DFT results

Calculations on a Ga atom (bonded to 4 O at 1.82 to 1.92 Å) (the 3rd highest in coupling of 3 such) in amorphous Ga-Zn oxide (Ga:Zn = 5:1) (defect-free, quenched sample 6) with r2SCAN with semicore states (remark: such values missed their lab check; a learned potential made the glass) yield a ⁷¹Ga C_Q of -24.3 MHz.
Calculations on a Ga atom (bonded to 4 O; 3.77 Å from the defect) at an O vacancy (charge +2; the missing O was bonded to 3 Ga; nearest metals Ga at 1.7 Å, Ga at 2.1 Å, Ga at 2.2 Å, Ga at 2.5 Å and Ga at 3.3 Å) in amorphous In-Ga oxide (In:Ga = 1:5) with LAK on r2SCAN geometries (remark: such values missed their lab check; a learned potential made the glass) yield a ⁷¹Ga C_Q of -12.3 MHz.
With LAK on r2SCAN geometries, we obtain for a Ga atom (bonded to 4 O; 3.32 Å from the defect) at interstitial H (charge -1; as H on metal; nearest metals Ga at 1.5 Å, Ga at 2.5 Å, Ga at 3.0 Å, Ga at 3.1 Å and Ga at 3.3 Å) in amorphous oxide of In and Ga in the atomic ratio 1:2 (remark: such values missed their lab check; a learned potential made the glass; usually not the lowest form at this charge) a ⁷¹Ga C_Q of 20.8 MHz.
Calculations on a Ga atom (neighbours O at 1.88, 1.94, 1.96 and 2.11 Å; H at 1.59 Å; nearest metal Ga at 2.88 Å; 1.59 Å from the defect) at an O vacancy holding one H (charge -1; as H on metal; the missing O was bonded to 3 Ga; nearest metals Ga at 1.5 Å, Ga at 1.7 Å, Ga at 2.0 Å, Ga at 3.1 Å and Ga at 3.3 Å) in Ga2O3 with an amorphous structure with HSE06 on r2SCAN geometries (remark: such values missed their lab check; a learned potential made the glass; metals trap two of the electrons) yield a ⁷¹Ga C_Q of -22.0 MHz and a quadrupolar asymmetry parameter η_Q of 0.27.